{"formula": "Ga5AlN6", "sg": "P31m, No. 157", "case": "(10-10) surface, t_film = 4.8 Å", "xc": "PBEsol", "CBM depth below vacuum [eV]": 4.22}
{"formula": "LaCo2Ni2Zn", "sg": "Ama2, No. 40", "xc": "PBEsol", "net magnetization [μ_B/atom]": 0.42}
{"formula": "AuCuO4F2", "sg": "C2, No. 5", "xc": "PBE+D3(BJ)", "remark": "without LO-TO splitting", "highest-frequency Γ mode without LO–TO splitting [cm^-1]": 1141}
{"formula": "gallium antimonide", "sg": "I-4m2, No. 119", "case": "(100) surface, t_film = 16.3 Å", "xc": "r²SCAN", "remark": "doubtful", "D(E) averaged from about 0.2 eV below to about 0.2 eV above E_F [states/eV per atom]": 0.395}